DFT results

DFT-r2SCAN run on BaBAsO₅(101̄0) surface in #152 finished: ionization energy = 7.01 eV
DFT-HSE06 run on NaTeO3F in P21/c finished: computed band gap = 4.19 eV
DFT-HSE06 run on KGe₂SiP₃ in #26 finished: computed smallest valence-to-conduction band separation at the same k-point = 2.20 eV, computed fundamental gap including spin–orbit effects = 2.19 eV
DFT-r2SCAN run on Ti₆Ta₃Au₄C₆H in #160 finished: ρ = 11.03 g/cc, cohesion energy = 6.43 eV atom⁻¹, electronic DOS g(EF) = 0.333 per eV per atom